DFT results

| Crystal | Space group | System | Method | Remark | Result |
|---|---|---|---|---|---|
| diamond cubic Si | Fd3̄m | In-Au pair (InSi–AuSi), total magnetization (μB): 1 for q = +1, 2 for q = 0 | HSE06 | the spin is unsure; from an extrapolated curve; such barriers missed their lab check, and real ones can be far lower | hole capture barrier Eb (classical, CCD, initial charge state q = 0) 0.15 eV |
| beta-Si3N4 | P63/m | Si on N's site, on the N site with 3 Si neighbours at a mean 1.73 Å, net spin 1 μB at charge +2 and 0 μB at charge +1 | DD-r2SCAN | such barriers missed their lab check, and real ones can be far lower | hole capture barrier Eb (classical, CCD, initial charge state q = +1) 0.00 eV; Marcus barrier height for hole trapping at the defect with charge +1 0.00 eV |
| zinc-blende SiGe | F-43m | Hg on Si's site, an ordered alloy, net spin 3 μB at charge +1 and 2 μB at charge 0 | r2SCAN | the spin is unsure; a lower electronic state was found; one charge would lose its carrier to a band; such barriers missed their lab check, and real ones can be far lower | hole capture barrier Eb (classical, CCD, initial charge state q = 0) 0.16 eV; Marcus barrier height for hole trapping at the defect with charge 0 0.17 eV |
| monoclinic HfO2 | P21/c | interstitial Ru, net spin 1 μB at charge +1 and 0 μB at charge 0 | HISS | such barriers missed their lab check, and real ones can be far lower | electron capture barrier Eb (classical, CCD, initial charge state q = +1) 0.21 eV; Marcus barrier height for electron trapping at the defect with charge +1 0.21 eV |
| alpha-quartz SiO2 | P3221 | Os on Si's site, net spin 1 μB at charge +1 and 0 μB at charge 0 | r2SCAN | the spin is unsure; from an extrapolated curve; such barriers missed their lab check, and real ones can be far lower | hole capture barrier Eb (classical, CCD, initial charge state q = 0) 0.63 eV |
| InGaZnO₄ | P2/m | vacancy-Ga pair (VO–GaZn), ordered cation arrangement, O site bonded to 3 In and 1 Zn at 2.12 Å on average, net magnetization 0 μB (q = +3), 1 μB (q = +2) | DD-r2SCAN | one charge is never the lowest (negative U); the pair isn't bound at some charges; such barriers missed their lab check, and real ones can be far lower | hole capture barrier Eb (classical, CCD, initial charge state q = +2) 0.98 eV |
| α-Al₂O₃ | - | substitutional Rh impurity at the Al site (RhAl), total magnetization (μB): 1 for q = -1, 2 for q = -2 | DD-r2SCAN | such barriers missed their lab check, and real ones can be far lower | electron capture barrier Eb (classical, CCD, initial charge state q = -1) 0.29 eV; Marcus barrier height for electron trapping at the defect with charge -1 0.30 eV |
| monoclinic ZrO₂ | P2₁/c | substitutional Cr impurity at the Zr site (CrZr), total magnetization (μB): 3 for q = -1, 4 for q = -2 | r2SCAN | one vibration describes it poorly; the host also self-traps holes; from an extrapolated curve; such barriers missed their lab check, and real ones can be far lower | hole capture barrier Eb (classical, CCD, initial charge state q = -2) 1.70 eV |